## Fr₂YInI₆ (No. 225), Cl dopant on an I site, 1-in-24 replacement
PET-MAD-S 1.6 (machine-learned potential) results
ΔE_sub: -0.97 eV

## ZrNbSb (Pnma), (100) surface, 14.7 Å film
HSEsol results
electronic density of states near the Fermi level (within about 0.2 eV): 0.499 states/eV per atom